DFT results

Crystal & Symmetry & Functional & E$_f$ [eV per atom] \\
\hline
In3Al2P3As2 & R3m & DFT (PBE) & -0.33 \\